Formula, Symmetry, Case, Functional, Remark, Effective mass of electrons [m0]
C3HClTe3, P21/c, at 4 GPa, DFT-LDA, -, 0.76
Sr2TeSe2, I4/mmm, at 2 GPa, HSE06 hybrid DFT, -, 0.31
Te2Se, P63mc, -1.5% uniaxial strain along [0001], rev-vdW-DF2, doubtful: the gap is so narrow that the bands may be inverted, 0.08
CsK2InBr4, I4/mmm, at 4 GPa, r2SCAN-L, -, 0.42
BaSiS3, C2/m, -, PBEsol+D3(BJ), -, 0.72
KLu2NbO6, P21/c, -, r2SCAN meta-GGA, -, 1.39
C8H6N2O2S4, P-1, at 1 GPa, HISS, -, 0.94
Pb5SnZnTe7, R3m, -, r2SCAN meta-GGA, -, 0.19
Ni3ZnO7, R-3, "+2% biaxial strain in the (0001) plane, other dimensions held", DFT (PBEsol), -, 2.39
BaPdCl6, R-3m, -, HLE17, doubtful, 0.53
C14H8Te2, P21/c, -, HLE17, -, 2.24
C6H18Cl4P2Si, P21/c, at 0.5 GPa, r2SCAN+D3(BJ), doubtful, 2.45
lithium gallium nitride, Ia-3, -3% biaxial strain in the (110) plane, DFT (PBEsol), -, 0.38
SrMg3PbN4, Cm, +3% uniaxial strain along [001], r2SCAN meta-GGA, -, 0.17
hafnium trisulfide, P21/m, +3% uniaxial strain along [100], rev-vdW-DF2, -, 0.63
C5H5BO4, P21/c, +1.2% biaxial strain in the (001) plane, HSE06+D3(BJ), -, 6.18